Simulation summary

We ran rev-vdW-DF2 on Ru(C6H6)(chd) adsorbed on Ru(10-15) (chd: 1,3-cyclohexadiene) (remark: some starts fell apart, so it may be short-lived) and found that its shortest bond from adsorbate Ru to surface Ru is 2.65 Å, its minimum bond length from adsorbed-species carbon to surface ruthenium is 2.15 Å, its minimum bond length from adsorbed-species hydrogen to surface ruthenium is 1.92 Å, its longest Ru-C bond length in the adsorbate is 2.40 Å, its longest C–C bond in the adsorbed species is 1.54 Å and its d(C–H) in the adsorbate is 1.16 Å.